With DFT (PBEsol), we obtain for Sc<sub>4</sub>HfN<sub>4</sub> in R-3m (remark: without LO-TO splitting) a highest Γ-point phonon frequency of 576 cm-1.

Calculations on MnFeHfSi<sub>2</sub> in I-4m2 with SevenNet-l3i5 (machine-learned potential) (remark: without LO-TO splitting) yield a highest Γ-point phonon frequency of 456 cm-1.